Calculated properties

## V₂RhS₄ (space group C2/m, no. 12)
r²SCAN results
maximum local moment m_max: 1.56 μ_B
magnetisation μ_0M: 0.00 T
magnitude of the spin polarization at the Fermi level: 0.00 %
energy by which FM order is favored over the best competing order: -112 meV per magnetic atom

## In2C4As2N2H16Se7 (space group C2/c)
HSE06 results
computed bandgap energy: 3.11 eV

## PbPt₂Sc₅ (space group I4/mcm, no. 140), spin polarization neglected
r²SCAN results
shear modulus μ: 20.1 GPa
E-modulus: 55.2 GPa

## ZnSr₃O (space group Pm-3m, no. 221)
r²SCAN results
total magnetic moment per atom: 0.00 μB per atom